DFT results

1. Cd2Zn3SSe4 (R3m): Hartree-Fock+SOC volume 26.8 Å³ per atom